{"formula": "SbPO4", "sg": "P21/m", "xc": "r2SCAN+D3(BJ)", "mean spacing of the layers [Å]": 5.038}